First-principles data

According to r2SCAN+rVV10, a surface O atom (bonded to 3 Sn; 3.3 Å below the surface's top heavy atom; one of 6 alike) of fluorinated rutile-type SnO$_2$(110) with 4.7 F/nm² in on-top sites and 4.7 F/nm² in bridge sites has a shortest bond length O-Sn of 2.03 Å and a longest bond length O-Sn of 2.06 Å.